Formula	Space group	System	Functional	Result
HfTaNbC3	P3m1	-	DFT-PBEsol	formation energy -0.80 eV per atom
BiSbSTe2	-	sheet, two layers, turned 180°, Te over Te	PET-OMAD-S+D3(BJ) (machine-learned potential)	binding energy of the two layers 0.390 J/m²
Cd3SSe2	Imm2	-	DFT-PBEsol	electron effective mass 0.07 electron masses
rhombohedral Cd1 Se1 Te1 Zn1	R3m	-	PET-OMat-S (machine-learned potential)	volume 29.7 Å³ per atom